DFT results

Within rev-vdW-DF2, Ru(cyclo[CCHCHCHCHCH])(tmm) adsorbed on Ru(0001) (tmm: trimethylenemethane) is found to have a net Bader charge on the adsorbate of -0.92 e, a work function change on adsorption (one adsorbate per 1.59 nm²) of -1.03 eV and a highest harmonic wavenumber of the adsorbate of 3061 cm-1.
AlH3(NMe3) adsorbed on bare Ir(111) (coverage 0.98 per nm², intact) was studied in r2SCAN+rVV10 (remark: at best metastable, as a reacted form is lower in r2SCAN+rVV10), where its net Bader charge on the adsorbate equals 0.06 e and its work function change on adsorption equals 0.89 eV.
Within rev-vdW-DF2, BF* on Mo(321) is found to have a net Bader charge on the adsorbate of -0.62 e, a work function change on adsorption (one adsorbate per 1.11 nm²) of 0.15 eV and a highest harmonic wavenumber of the adsorbate of 1104 cm-1.
AlHMe2 adsorbed on α-cristobalite SiO2(101) with 2.4 OSiMe3 and 2.4 OH per nm² (coverage 0.61 per nm², intact) was studied in r2SCAN+rVV10 (remark: distant slab atoms move, so it may depend on the cell's size; one of several forms of this termination), where its net Bader charge on the adsorbate equals 0.06 e and its vacuum level shift on adsorption equals 0.27 eV.